With B3LYP-D4/C-PCM with no outer waters, we obtain for [CeBr(H2O)8]2+ (solvent: water) (tricapped trigonal prismatic, doublet) a highest harmonic vibrational frequency of 3841 1/cm.
Calculations on ZrO2 (Pca2₁) doped with Ti at 6.25% of the cation sublattice (single-domain (001) epitaxial film at -2% in-plane biaxial strain, single Zr30Ti2O64 SQS, 1 ∥ long axis, 3 ∥ polarization defined relative to the fluorite phase) with DFT-r2SCAN (remark: not checked against measurements) yield an effective thin-film piezoelectric coefficient d33,f (substrate-clamped, along the surface normal) of -2.33 pm/V.
With rev-vdW-DF2, we obtain for a (110)-oriented surface of CuAl (space group #12) (outer planes as cut: Cu/Al/Cu/Cu at depths of 0.0/0.4/0.6/1.0 Å, axes: 12.1 × 4.1 × 6.9 Å) (remark: not checked against measurements) a γ_surf (at mid-range chemical potentials) of 1.7 J/m^2, a γ_surf (Al-poor limit) of 1.7 J/m^2 and a γ_surf (Al-rich limit) of 1.8 J/m^2.
Calculations on gaseous VMe3 (name: trimethylvanadium) with B2GP-PLYP-D3(BJ)//ωB97X-D3(BJ) (remark: the singlet is spin-contaminated, so the true gap is probably about twice this) yield a ΔE(triplet → singlet) excluding zero-point energy of 0.41 eV.
With RPBE + transition-state theory with a kT/h prefactor, we obtain for an AsGaIn≡As• centre near the interface of Al2O3 on As-terminated In0.5Ga0.5As(001) (1.4 Å into the In0.5Ga0.5As from interface 2, the lower As-terminated (001) face of In0.5Ga0.5As against Al2O3, total charge 0, reaction: As• + NH3 → As-NH2 + H) (remark: one path at one site in one model; the bonds that change differ from those named; the released atom ends up bonded, not free; the products have a lower arrangement; not checked against measurements) a log10 k_−1 (k_−1 in s⁻¹, reverse step, ZPE-corrected) at 125 °C of 7.3 and a log10 k_−1 (k_−1 in s⁻¹, reverse step, ZPE-corrected) at 400 °C of 9.8.
Calculations on gaseous Al(iBu)Cl2⁺ (doublet, cation of: dichloro(isobutyl)aluminium) with ωB97X-D3(BJ) yield a distance from the aluminum centre to a ligand carbon atom of 2.160 Å, a distance from the aluminum centre to a ligand chlorine atom of 2.043 Å, a smallest angle subtended at aluminum by its carbon and chlorine neighbours of 108 °, a max. bond angle C-Al-Cl of 112 ° and a Cl-Al-Cl bond angle of 134 °.
Calculations on an O atom (bonded to 1 Ga and 2 Zn; to 2 In, 1 Ga and 1 Zn without the defect; 2.79 Å from the defect) at an O vacancy (charge +2; the missing O was bonded to 1 In, 1 Ga and 1 Zn; nearest metals Zn at 2.4 Å, Ga at 2.7 Å, In at 2.8 Å, Zn at 3.2 Å and Zn at 3.3 Å) in non-crystalline In–Ga–Zn oxide with [In]:[Ga]:[Zn] = 5:1:6 with LAK on r2SCAN geometries (remark: such values missed their lab check; a learned potential made the glass) yield an oxygen-17 quadrupolar coupling C_Q of 3.80 MHz.
With LAK on r2SCAN geometries, we obtain for a Ga atom (bonded to 4 O; 2.82 Å from the defect) at an O vacancy (charge +2; the missing O was bonded to 1 In and 2 Zn; nearest metals In at 2.2 Å, Zn at 2.4 Å, Zn at 2.5 Å, Ga at 2.7 Å and Ga at 2.8 Å) in a-InGaZnO4 (remark: such values missed their lab check; a learned potential made the glass) a C_Q(⁷¹Ga) of 16.9 MHz.
With ωB97M-V without VV10//ωB97X-D3(BJ), we obtain for gaseous MgCl(NH2) (name: amidochloromagnesium) a permanent electric dipole moment of 2.16 D.
Calculations on the reaction C2H4(g) → C2H4* (addition to dangling bonds; one C atom bonds to each site) at neighbouring atoms of two dimers in one row (bare Ge and bare Ge) on bare Ge(001)-2×1 surface (2.56 nm² simulation cell) with rev-vdW-DF2//r2SCAN+rVV10 (remark: r2SCAN+rVV10 missed its lab check on barriers) yield an activation energy from the adsorbed state of 0.32 eV, an E_TS relative to separated reactants of -0.25 eV and a reverse reaction barrier of 0.63 eV.
Calculations on the reaction Si-N + NH3 → Si-NH2 + H-N of one molecule with one Si-N bond in silicon-rich hydrogenated amorphous silicon nitride (SiN:H) with 13% H (modelled as Si52N56H16) (at one 1.71 Å bond picked as typical, with the attacked Si bonded to 1 H and 3 N, and the leaving N to 3 Si at angles of 115° and 118° to the bond) with r2SCAN on r2SCAN+rVV10 geometries (remark: not checked against measurements; the glass is a bond-switching model; other bonds change too; includes a lasting rearrangement of the glass) yield a ΔE(free molecule + empty glass → pre-reaction complex) of 0.98 eV.
With DFT-PBEsol, we obtain for pseudomorphic Ta/Pt(100) (remark: the same calculation in r2SCAN+rVV10 missed its lab check on wetting) a differential formation energy per atom of monolayer 1, unstrained bulk metal reference (wetting if negative) of -0.26 eV, an energy cost per atom of growing monolayer 2 from strain-free bulk metal of -0.32 eV, an energy cost per atom of growing monolayer 3 from strain-free bulk metal of 0.30 eV, an areal energy cost of depositing the first monolayer from the bulk metal (negative if favorable) of -0.54 J/m^2, a binding energy per atom of the first monolayer relative to free atoms (positive = bound) of 9.19 eV and a ΔE_bury per atom (first ML beneath one substrate layer) of -1.81 eV.
Calculations on gaseous PtO(OH)2 (name: dihydroxooxoplatinum) with ωB97M-V//ωB97X-D3(BJ) yield a change in cation energy upon geometry optimization from the neutral structure of -0.17 eV and an E(anion, optimized) − E(anion, neutral geometry) of -1.30 eV.
Calculations on the etch step (*NH)2(*O)SiF + H(g) → (*NH)(*O)SiHF + *NH• (H• breaking the Si-N back bond, from the Si side; NH in place of two of the site's O neighbours) on hydroxylated low-cristobalite SiO2(101) with 4.9 non-geminal silanols per nm² (in-plane supercell area: 1.63 nm2) with r2SCAN+rVV10 yield a ZPVE correction to the activation barrier from the adsorbed state of 0.12 eV, a zero-point vibrational energy correction to the TS energy, with separated reactants as the zero of energy of 0.15 eV and a ZPVE correction to the adsorption energy before reaction of 0.03 eV.
Calculations on a vacancy on the Si sublattice at the Pd-terminated (10-11) surface of Fe2P-type Pd2Si (ideal bulk truncation, energetically most favorable termination) with r2SCAN + transition-state theory with r2SCAN vibrations (remark: this method missed its lab check on pure metals' adatoms; the vibrations may not be converged with the k-points; a lower path may exist; a lower form of the defect may exist; the crystal distorts easily, so it may depend on the cell; may be far off, as the crystal is nearly unstable) yield a decimal logarithm of the defect diffusivity in cm²/s for surface migration across [010] at 300 °C of -15.4, a log10 of the surface mass-transport diffusivity δD (cm³/s) at 100 °C across [010], stoichiometric crystal of -36.1, a log10 of the surface mass-transport diffusivity δD (cm³/s) at 300 °C across [010], stoichiometric crystal of -26.5 and a log10 of the surface mass-transport diffusivity δD (cm³/s) at 400 °C across [010], stoichiometric crystal of -23.7.
Calculations on an Al atom (bonded to 4 O at 1.76 to 1.83 Å; 3.3 Å from the defect's centre; 3.8 Å into the amorphous Al2O3 from the interface) at interstitial H (charge +1; 1.5 Å into the amorphous Al2O3 from the interface) in a stack of orthorhombic Hf0.5Zr0.5O2(100) on amorphous Al2O3 with r2SCAN ΔSCF on HSE06 geometries (remark: atoms' shifts narrowly missed their lab check; one small model of the interface; the alloy is an ordered stand-in; the frozen core made Al's shifts 12% off in test molecules) yield a defect-induced shift in the Al 2p binding energy of the same atom of 0.22 eV.